First-principles data

crystal; space group; system; functional; remark; result
near-interface N dangling bond back-bonded to two Si for Si2N2O on Si(001); -; 0.9 Å into the amorphous Si2N2O from interface 1, total charge +1, reaction: N-H → bare N + H in a nearby bond; r2SCAN + harmonic transition-state theory; "one path at one site in one model; only H's modes are counted, with one too many at the saddle; no tunnelling; not checked against measurements"; "kr,H/kr,D at 125 °C 1.5; kr,H/kr,D at 400 °C 1.2"
aluminum nitride AlN; -; Y–Hf complex (Y(Al)–Hf(Al)), charge 0, spin 1/2, about C1 symmetry, nucleus: Al with 4 N at 1.85 to 1.92 Å, 3.07 Å from the atom with the most spin; DD-PBE0 on HSE06 geometries; -; "aluminum-27 nuclear quadrupole coupling eQV_zz/h 3.79 MHz; site spin magnetisation (Voronoi-cell integration) 0.100 electrons"
amorphous In-Ga oxide (In:Ga = 1:1); -; "O atom (bonded to 3 Ga; 3.87 Å from the defect) at interstitial H (charge -1; as H on metal; nearest metals In at 1.8 Å, In at 2.1 Å, Ga at 2.7 Å, In at 3.2 Å and Ga at 3.4 Å)"; DFT (r2SCAN); "such values missed their lab check; a learned potential made the glass; usually not the lowest form at this charge; includes a lasting rearrangement of the glass"; "electric quadrupole coupling constant C_Q of the O-17 nucleus 3.60 MHz; quadrupole asymmetry parameter η 0.65"
Mg on Ga's site with added H near the interface of Al2O3 on GaN(0001); -; 0.6 Å deep in GaN, interface 1, Ga-face (0001) GaN/Al2O3; HISS; "one site in one model; shallow levels aren't counted"; charge state stable throughout the band gap of GaN 0.00 e
SiO2(101) (α-cristobalite, 4.9 single silanols/nm²); -; "band of the Si-O stretch of OH bonded to Si (mixed with the motion of the slab's own bonds; bend of OH bonded to Si; the higher in wavenumber of 2 such; 6 modes per cell) at the reacting site before the step O-MoOCl3* + H2O → O-MoOCl2(OH)* + HCl (earlier: MoOCl4 binds at O-H and loses Cl as HCl), 1.6 nm² supercell"; r2SCAN+rVV10; not checked against measurements; infrared band strength per cell for out-of-plane polarisation 750 km/mol
monoclinic ZrO2; -; Mg–Cl complex (Mg(Zr)–Cl(O)), charge -2, spin 1/2, on the O site with 3 Zr at a mean 2.09 Å, about C1 symmetry, nucleus: O with 4 Zr at 2.12 to 2.29 Å, 2.12 Å from the atom with the most spin; PBEsol on HSE06 geometries; -; "isotropic ¹⁷O HFCC 2.07 MHz; axial component of the ¹⁷O hyperfine tensor, (A∥ − A_iso)/2 -5.49 MHz; ¹⁷O NQCC -0.29 MHz; site spin magnetisation (Voronoi-cell integration) 0.064 electrons"
isolated Hf adatom at the A step of stepped Ru(0001) (square microfacet); -; -; r2SCAN+rVV10; the slab's magnetism may be an artefact; ΔE(terrace → step foot) -1.252 eV
the gas-phase protolysis MoBr4 + CH3OH → Mo(CH3O)Br3 + HBr; -; -; transition-state theory with Eckart tunneling on r2SCAN-D4//ωB97X-D3(BJ); the same calculation in ωB97M-V missed its lab check on rates; "log₁₀[k∞(100 °C)/(cm³ molec⁻¹ s⁻¹)] -14.9; log₁₀[k∞(200 °C)/(cm³ molec⁻¹ s⁻¹)] -14.6; log₁₀[k∞(300 °C)/(cm³ molec⁻¹ s⁻¹)] -14.4; log₁₀[k∞(400 °C)/(cm³ molec⁻¹ s⁻¹)] -14.2"
gas-phase dissociative electron attachment e⁻ + AsCl2(hmds) → AsCl(hmds)⁻ + Cl; -; hmds: bis(trimethylsilyl)amido; r2SCAN-D4//ωB97X-D3(BJ); not checked against measurements; thermodynamic threshold energy at 0 K 1.75 eV
amorphous HfO2 surface with F at an areal density of 6.7 atoms/nm²; -; "surface Hf atom (bonded to 2 O and 5 F; 1.9 Å below the adsorbate-free surface's top heavy atom) beside intact adsorbed HfCl4, at a coverage of 0.84/nm²"; HSE06 ΔSCF on r2SCAN+rVV10 geometries; "its lab check passed, but had no case like this; one small patch, and a learned potential made the glass; the surface is metastable, as it has a lower form; its calibration, in a metal, may not carry over; a bond of the surface opens; less sure for a transition metal in a compound"; Hf 4f7/2 binding energy (referenced to the vacuum level of the adsorbate-free surface, calibrated to one measured line) 23.59 eV
tetragonal ZrSiO4; I4_1/amd; vacancy on the Zr sublattice (V(Zr)), charge -1, spin 1/2, about C1 symmetry, nucleus: Si with 4 O at 1.63 Å, 3.47 Å from the atom with the most spin; hybrid DFT (HSE06); "this charge is never the stable one; the state is in doubt; the isotropic part lacks core polarization"; "²⁹Si isotropic hf coupling (Axx + Ayy + Azz)/3 1.05 MHz; anisotropic part b of the silicon-29 hyperfine interaction (where A∥ = a + 2b) -0.37 MHz"
amorphous Ga-Zn-O with Ga:Zn = 2:1; -; "O atom (of a hydroxyl; neighbours Ga at 1.89 Å (which has 5 O), Zn at 1.95 Å (4 O); H at 0.968 Å; 0.97 Å from the defect) at interstitial H (charge +1; as a hydroxyl; nearest metals Zn at 2.4 Å, Ga at 2.4 Å, Ga at 2.6 Å, Zn at 2.6 Å and Ga at 2.8 Å)"; LAK ΔSCF on r2SCAN geometries; "a learned potential made the glass; includes a lasting rearrangement of the glass; without the cell's charged background, about 0.2 eV higher per unit of positive charge"; ΔBE(O 1s) relative to the O mean in the defect-free film 1.06 eV
interstitial H near the interface of nitrided SiO2 on Si0.75Ge0.25(110) strained to Si; -; 0.5 Å deep in the amorphous SiO2 measured from interface #1, number of bonds: 1 to N for charge +1 e, 1 to Si for charge -1 e; HISS; "one site in one model; one charge is only metastable; the H stays a proton, with its electrons on the stack's own atoms; the same calculation in HSE06 missed its lab check"; Et − Ev (+1/0), Si0.75Ge0.25 1.59 eV
polar orthorhombic (Pca21) Hf0.5Zr0.5O2 with La on 12.5% of the cation sites and compensating vacancies on 3.12% of the O sites; -; (001) thin film, in-plane biaxial strain +2%, one Hf14Zr14La4O62 quasirandom supercell, homogeneous ferroelectric switching along the Pbcm path in which O²⁻ penetrates the cation planes; r2SCAN+rVV10; "the polar phase is strongly distorted; includes an atom's hop to another site"; "cell volume per cation at the saddle point 35.16 Å^3; calculated VBM–CBM gap (at the transition state) 3.57 eV"
clean Si(001)-2×1, strained by −1.5% in its plane; -; neutral As atom on Si's site, 2.29 nm² cell; r2SCAN+rVV10; "a carrier lies partly on the slab's underside; its k-points omit Γ, so the gap may be too wide"; "highest occupied level of the slab (with As in the third atomic layer (between the dimer rows), relative to vacuum) -4.83 eV; lowest unoccupied level of the slab (with As in the third atomic layer (between the dimer rows), relative to vacuum) -4.66 eV; highest occupied level of the slab (with As in the third atomic layer (under a dimer row), relative to vacuum) -4.87 eV; lowest unoccupied level of the slab (with As in the third atomic layer (under a dimer row), relative to vacuum) -4.65 eV"
reactant-side complex (gas-phase protolysis, PtCl2(CO)2 + CH3CH2OH → Pt(CH3CH2O)Cl(CO)2 + HCl); -; multiplicity = 1; ωB97M-V//ωB97X-D3(BJ); not checked against measurements; H − H(separated reactants) at 298 K -28.1 kJ/mol